Simulation summary

| compound | case | theory | remark | result |
|---|---|---|---|---|
| amorphous InGaZnO4 | O atom (neighbours Ga at 1.90 Å (which has 5 O), Ga at 1.91 Å (5 O), In at 2.16 Å (6 O), In at 2.26 Å (6 O)), defect-free, quenched sample 8, 1 eV broadening, energy scale calibrated to ZnO's measured peak | LAK with a full core hole on r2SCAN geometries | not checked against measurements; a learned potential made the glass | O K-edge XANES peak height (absolute cross section, peak 1 of 2) 1.06 Mb; maximum cross-section σ_max of O K-edge absorption peak 2 of 2 0.94 Mb |
| amorphous In-Ga-Zn oxide (In:Ga:Zn = 1:3:2) | O atom (neighbours Ga at 1.85 Å (which has 4 O), Ga at 1.94 Å (4 O), Ga at 1.98 Å (4 O); 2.43 Å from the defect) at an O vacancy (charge +2; the missing O was bonded to 2 In and 1 Ga; nearest metals Ga at 2.0 Å, Ga at 2.4 Å, In at 2.4 Å, In at 3.0 Å and Ga at 3.0 Å), 1 eV broadening, energy scale calibrated to ZnO's measured peak | LAK with a full core hole on r2SCAN geometries | not checked against measurements; a learned potential made the glass; includes a lasting rearrangement of the glass | O K-edge XANES peak height (absolute cross section, peak 1 of 4) 1.19 Mb; maximum cross-section σ_max of O K-edge absorption peak 2 of 4 1.10 Mb; O K-edge NEXAFS cross section at the 3rd of 4 maxima 0.32 Mb; O K-edge absorption cross section at the 4th of 4 peaks 0.32 Mb |
| amorphous oxide with a metal composition of In:Ga:Zn = 10:1:1 | O atom (neighbours In at 2.07 Å (which has 5 O), In at 2.15 Å (6 O), In at 2.19 Å (6 O)), defect-free, quenched sample 2, 1 eV broadening, energy scale calibrated to ZnO's measured peak | r2SCAN with a full core hole | not checked against measurements; a learned potential made the glass | O K-edge XANES peak height (absolute cross section, peak 1 of 3) 0.89 Mb; maximum cross-section σ_max of O K-edge absorption peak 2 of 3 0.78 Mb; O K-edge NEXAFS cross section at the 3rd of 3 maxima 0.64 Mb |
| amorphous In-Ga-Zn oxide (In:Ga:Zn = 4:2:3) | O atom (of a hydroxyl; neighbours Ga at 1.93 Å (which has 4 O), In at 2.28 Å (6 O); H at 1.010 Å; 1.01 Å from the defect) at interstitial H (charge +1; as a hydroxyl; nearest metals Ga at 2.4 Å, In at 2.7 Å, Ga at 2.8 Å, In at 2.8 Å and In at 2.8 Å), 1 eV broadening, energy scale calibrated to ZnO's measured peak | LAK with a full core hole on r2SCAN geometries | not checked against measurements; a learned potential made the glass | O K-edge XANES peak height (absolute cross section, peak 1 of 2) 0.76 Mb; maximum cross-section σ_max of O K-edge absorption peak 2 of 2 1.32 Mb |
| amorphous oxide with a metal composition of In:Ga:Zn = 3:1:2 | O atom (neighbours Ga at 1.84 Å (which has 4 O), Zn at 1.94 Å (4 O), In at 2.13 Å (6 O)), defect-free, quenched sample 2, 1 eV broadening, energy scale calibrated to ZnO's measured peak | r2SCAN with a full core hole | not checked against measurements; a learned potential made the glass | O K-edge XANES peak height (absolute cross section, peak 1 of 3) 1.14 Mb; maximum cross-section σ_max of O K-edge absorption peak 2 of 3 0.95 Mb; O K-edge NEXAFS cross section at the 3rd of 3 maxima 0.60 Mb |
| amorphous oxide with a metal composition of In:Ga:Zn = 1:1:2 | O atom (neighbours Ga at 1.81 Å (which has 4 O), In at 2.04 Å (5 O), In at 2.17 Å (6 O)), defect-free, quenched sample 4, rearranged to a lower form, 1 eV broadening, energy scale calibrated to ZnO's measured peak | r2SCAN with half a core hole | not checked against measurements; a learned potential made the glass | O K-edge XANES peak height (absolute cross section, peak 1 of 2) 0.90 Mb; maximum cross-section σ_max of O K-edge absorption peak 2 of 2 1.06 Mb |
| amorphous oxide with a metal composition of In:Ga:Zn = 5:1:3 | O atom (neighbours Zn at 2.11 Å (which has 4 O), In at 2.12 Å (5 O), Zn at 2.20 Å (5 O), In at 2.32 Å (5 O); 2.54 Å from the defect) at an O vacancy (charge +2; the missing O was bonded to 3 In; nearest metals In at 2.3 Å, In at 2.6 Å, In at 2.6 Å, Zn at 2.9 Å and In at 2.9 Å), 1 eV broadening, energy scale calibrated to ZnO's measured peak | LAK with a full core hole on r2SCAN geometries | not checked against measurements; a learned potential made the glass | O K-edge XANES peak height (absolute cross section, peak 1 of 4) 0.86 Mb; maximum cross-section σ_max of O K-edge absorption peak 2 of 4 0.86 Mb; O K-edge NEXAFS cross section at the 3rd of 4 maxima 0.47 Mb; O K-edge absorption cross section at the 4th of 4 peaks 0.38 Mb |
| amorphous oxide with a metal composition of In:Ga:Zn = 1:1:4 | O atom (neighbours Ga at 1.86 Å (which has 4 O), Zn at 1.97 Å (4 O), In at 2.06 Å (5 O)), defect-free, quenched sample 1, 1 eV broadening, energy scale calibrated to ZnO's measured peak | LAK with a full core hole on r2SCAN geometries | not checked against measurements; a learned potential made the glass | O K-edge XANES peak height (absolute cross section, peak 1 of 3) 1.03 Mb; maximum cross-section σ_max of O K-edge absorption peak 2 of 3 0.85 Mb; O K-edge NEXAFS cross section at the 3rd of 3 maxima 0.42 Mb |
| a-In-Zn-O (cation ratio In:Zn = 1:1) | O atom (neighbours Zn at 2.04 Å (which has 4 O), In at 2.15 Å (6 O), In at 2.18 Å (6 O), In at 2.41 Å (6 O)), defect-free, quenched sample 4, 1 eV broadening, energy scale calibrated to ZnO's measured peak | r2SCAN with half a core hole | not checked against measurements; a learned potential made the glass | O K-edge XANES peak height (absolute cross section, peak 1 of 3) 1.19 Mb; maximum cross-section σ_max of O K-edge absorption peak 2 of 3 1.04 Mb; O K-edge NEXAFS cross section at the 3rd of 3 maxima 0.86 Mb |
| amorphous oxide with a metal composition of In:Ga:Zn = 1:2:1 | O atom (neighbours Ga at 1.89 Å (which has 4 O), In at 2.22 Å (5 O), In at 2.23 Å (5 O), In at 2.44 Å (6 O); 1.75 Å from the defect) at an O vacancy (charge +2; the missing O was bonded to 2 In and 1 Ga; nearest metals Ga at 2.0 Å, In at 2.0 Å, In at 2.9 Å, In at 3.4 Å and Ga at 3.5 Å), 1 eV broadening, energy scale calibrated to ZnO's measured peak | LAK with a full core hole on r2SCAN geometries | not checked against measurements; a learned potential made the glass; includes a lasting rearrangement of the glass | O K-edge XANES peak height (absolute cross section, peak 1 of 3) 1.35 Mb; maximum cross-section σ_max of O K-edge absorption peak 2 of 3 0.58 Mb; O K-edge NEXAFS cross section at the 3rd of 3 maxima 0.50 Mb |
| a-In-Ga-O (cation ratio In:Ga = 1:1) | O atom (neighbours Ga at 1.88 Å (which has 4 O), In at 2.21 Å (6 O), In at 2.22 Å (6 O), In at 2.36 Å (6 O)), defect-free, quenched sample 3, 1 eV broadening, energy scale calibrated to ZnO's measured peak | r2SCAN with a full core hole | not checked against measurements; a learned potential made the glass | O K-edge XANES peak height (absolute cross section, peak 1 of 2) 1.55 Mb; maximum cross-section σ_max of O K-edge absorption peak 2 of 2 0.82 Mb |
| amorphous oxide with a metal composition of In:Ga:Zn = 2:1:2 | O atom (neighbours Ga at 1.87 Å (which has 4 O), Ga at 1.98 Å (5 O), Zn at 2.05 Å (5 O)), defect-free, quenched sample 2, 1 eV broadening, energy scale calibrated to ZnO's measured peak | LAK with a full core hole on r2SCAN geometries | not checked against measurements; a learned potential made the glass | O K-edge XANES peak height (absolute cross section, peak 1 of 2) 1.53 Mb; maximum cross-section σ_max of O K-edge absorption peak 2 of 2 0.49 Mb |
| amorphous In-Ga-Zn oxide (In:Ga:Zn = 4:1:1) | O atom (neighbours In at 2.08 Å (which has 6 O), In at 2.12 Å (5 O), In at 2.13 Å (5 O)), defect-free, quenched sample 3, 1 eV broadening, energy scale calibrated to ZnO's measured peak | r2SCAN with a full core hole | not checked against measurements; a learned potential made the glass | O K-edge XANES peak height (absolute cross section, peak 1 of 3) 1.00 Mb; maximum cross-section σ_max of O K-edge absorption peak 2 of 3 0.68 Mb; O K-edge NEXAFS cross section at the 3rd of 3 maxima 0.41 Mb |